[DFT (PBE)] YScGaAl3N6 (C2): ρ_calc = 4.956 g/cm^3, ⟨d_NN⟩ = 2.072 Å, cell parameter a = 5.310 Å, lattice parameter b = 9.251 Å, lattice parameter c = 5.316 Å, lattice angle β of the conventional cell = 108.9 deg
[DFT (PBEsol)] Rb2K2Al3GaH16 (C2/m, no. 12): ρ_calc = 2.430 g/cm^3, ⟨d_NN⟩ = 1.896 Å, cell parameter a = 10.16 Å, lattice parameter b = 11.01 Å, lattice parameter c = 7.167 Å, lattice angle β of the conventional cell = 134.8 deg
[DFT (LDA)] In4Sb3P (P-43m, no. 215): ρ_calc = 5.670 g/cm^3, ⟨d_NN⟩ = 2.660 Å, cell parameter a = 6.304 Å, mean bond length at the P site for 4-fold coordination = 2.587 Å, mean bond length at the Sb site for 4-fold coordination = 2.781 Å
[DFT (r2SCAN)] Ag-Pb compound AgPb (Pm-3m, no. 221): ρ_calc = 10.97 g/cm^3, ⟨d_NN⟩ = 3.141 Å, mean bond length at the Pb site for 8-fold coordination = 3.141 Å, mean bond length at the Ag site for 8-fold coordination = 3.141 Å